DFT results

Si3C [P-4m2] by DFT (LDA) => DOS within ~0.2 eV of EF 0.156 states/eV per atom, average Fermi velocity 4.162 10⁵ m/s
MnCuAs [Pmm2] by DFT-PBE => volume 15.0 Å3/atom